rMS-RPBEl gives a neutral Zn vacancy (8-fold site) in Sr2Zn6Sn3 (space group P31m) (33-atom cell, from the pure elements) (remark: doubtful: it includes the strain energy of another functional's geometry) a formation energy of 0.53 eV.
OFR2 predicts that a neutral H interstitial defect (H<sub>i</sub>) in Ag<sub>6</sub>Y<sub>2</sub>Ca (space group P6/mmm, hexagonal) (27-atom supercell, elemental reference states) (remark: doubtful: it includes the strain energy of another functional's geometry) has a formation energy of -0.21 eV.
HSE06 predicts that a neutral Ga antisite on the Sb site (GaSb) (site 1 of 4) in Al<sub>7</sub>GaAs<sub>4</sub>Sb<sub>4</sub> (space group R3m, rhombohedral) (48-atom supercell, elemental reference states) (remark: doubtful: it includes the strain energy of another functional's geometry) has a formation energy of 2.23 eV.
PBEsol gives a neutral Mo vacancy (VMo) in RhMoZrHf (space group P4mm, tetragonal) (32-atom supercell, elemental reference states) a formation energy of 1.94 eV.
HSE06 predicts that a neutral O interstitial defect (O<sub>i</sub>) in YBaSe<sub>2</sub>F (space group P4/mmm, tetragonal) (30-atom supercell, elemental reference states) (remark: doubtful: it includes the strain energy of another functional's geometry) has a formation energy of -1.24 eV.
rev-vdW-DF2 gives a neutral Al vacancy (VAl) (site 3 of 3) in Al<sub>5</sub>Rh<sub>6</sub>Ti (space group Cmmm, orthorhombic) (36-atom supercell, elemental reference states) (remark: doubtful: it includes the strain energy of another functional's geometry) a formation energy of 1.93 eV.
HSE06 gives a neutral Ta antisite on the Co site (TaCo) in CuCo<sub>2</sub>Ta (space group P4/mmm, tetragonal) (32-atom supercell, elemental reference states) (remark: doubtful: it includes the strain energy of another functional's geometry) a formation energy of 1.55 eV.
PBEsol predicts that a neutral Ir vacancy (VIr) in Ga<sub>5</sub>IrZr (space group P4/mmm, tetragonal) (28-atom supercell, elemental reference states) has a formation energy of 1.72 eV.